Computed values

DFT-r2SCAN run on Ca2YSnO [P4/mmm] finished: shear modulus = 49.3 GPa, Young's modulus = 120 GPa, Poisson ratio = 0.21, density = 4.61 g/cm³, hydrostatic bulk modulus = 69.7 GPa, universal anisotropy index = 0.06